Calculated properties

Formula & Space group & System & Method & Remark & Result \\
\hline
bare β-Ga2O3(010) & - & top Ga atom (originally bonded to 3 O) carrying 1 hfac (the surface has 1 H on its O atoms), 1.37 nm² cell & r²SCAN+rVV10 & the surface is metastable, as it has a lower form & Bader partial charge on the gallium atom 1.97 e; Q_Bader(ligands, total) -0.76 e; outward atomic displacement of Ga 0.23 Å; minimum bond length of the Ga atom to the surface 1.76 Å; number of surface atoms still bonded to the Ga atom 3 \\
GaF3(01-12) (5-fold-coordinated site) & - & top Ga atom (originally bonded to 5 F) carrying 2 NMe2 (the surface has 2 F fewer), 2.01 nm² surface cell & r²SCAN+rVV10 & a state may be metastable & Bader partial charge on the gallium atom 1.90 e; Q_Bader(ligands, total) -0.72 e; outward atomic displacement of Ga 2.45 Å; minimum bond length of the Ga atom to the surface 1.88 Å; number of surface atoms still bonded to the Ga atom 1 \\
silicon carbodiimide nitride & Aea2 & Ga replacing Si (Ga_Si) & r2SCAN meta-GGA & this charge state isn't settled & Q_Bader(Ga), q = -3 1.80 e \\
ordered In0.75Al0.25As & P-43m & Ga replacing Al (Ga_Al), alloy with an ordered atomic arrangement & r²SCAN+rVV10 & - & Q_Bader(Ga), q = 0 0.78 e \\